Computed values

[r2SCAN+rVV10//rev-vdW-DF2] reaction Al(Me-amd)(CH3)* → Al(CH3)* + Me-amd* on Ru(10-11), Me-amd: N,N'-dimethylacetamidinate (remark: the same calculation in rev-vdW-DF2 missed its lab check): forward activation barrier from the adsorbed reactant = 0.33 eV
[RPBE//rev-vdW-DF2] Ti(CH3)* → Ti(CH2)* + H* on the Al-terminated Al3Ti(110) surface (remark: the barrier may be too low, as DFT didn't follow the whole path): forward activation barrier from the adsorbed reactant = 0.86 eV
[optB88-vdW//rev-vdW-DF2] BH3* → BH2* + H* on acac-precovered Rh(111) (1.3 acac/nm²), 1.57 nm² cell, acac: acetylacetonate (remark: the same calculation in rev-vdW-DF2 missed its lab check on clean surfaces' barriers): forward activation barrier from the adsorbed reactant = 0.07 eV
[RPBE//rev-vdW-DF2] the reaction Mo(CH3C(CH2)(CH3)N)* → Mo* + CH3C(CH2)(CH3)N* on Mo(110) (remark: an earlier saddle may be higher): forward activation barrier from the adsorbed reactant = 0.23 eV
[r2SCAN+rVV10//rev-vdW-DF2] reaction Cu(cyclo[CCHCHCHCH])(P(CH3)3)* → Cu(P(CH3)3)* + cyclo[CCHCHCHCH]* on Cu(111) (remark: the same calculation in rev-vdW-DF2 missed its lab check; the top lies below the separated reactants or products): forward activation barrier from the adsorbed reactant = 0.81 eV
[r2SCAN+rVV10//rev-vdW-DF2] dissociation of adsorbed SiH2 into adsorbed SiH and adsorbed H on the Si-terminated (021) surface of C49-TiSi2 (indexed with a < c < b) (remark: the same calculation in rev-vdW-DF2 missed its lab check): forward activation barrier from the adsorbed reactant = 0.33 eV
[RPBE//rev-vdW-DF2] Ti(CH3NCH2)* dissociation to Ti* + CH3NCH2* over N/Ti-terminated TiN(100): forward activation barrier from the adsorbed reactant = 2.02 eV
[RPBE//rev-vdW-DF2] Al(N(CH3)2)(CH3)2* → Al(CH3)2* + N(CH3)2* on the Al-terminated Al3Ta(110) surface: forward activation barrier from the adsorbed reactant = 0.75 eV, TS energy vs. gas-phase reactant = 0.06 eV
[RPBE//rev-vdW-DF2] dissociation of adsorbed CH2CH(CH2)OH into adsorbed CH2C(CH2)OH and H on Ir(111): forward activation barrier from the adsorbed reactant = 0.45 eV
[optB88-vdW//rev-vdW-DF2] elementary step cyclo[CH2CH2CH2CHCH]* → cyclo[CH2CH2CHCHCH]* + H* over Si-terminated IrSi(011) (lattice parameters b < a < c) (remark: the same calculation in rev-vdW-DF2 missed its lab check): forward activation barrier from the adsorbed reactant = 0.76 eV, TS energy vs. gas-phase reactant = -0.49 eV
[rev-vdW-DF2] elementary step CH3NH2* + * → CH3* + NH2* on W(110) (remark: this method missed its lab check; only an estimate, as no saddle converged): forward activation barrier from the adsorbed reactant = 1.13 eV, TS energy vs. gas-phase reactant = -0.26 eV
[rev-vdW-DF2] the reaction N2* → 2 N* on Mo/N-terminated β-Mo2N(001) (remark: this method missed its lab check; the barrier may be too low, as DFT didn't follow the whole path): forward activation barrier from the adsorbed reactant = 1.47 eV, TS energy vs. gas-phase reactant = 0.02 eV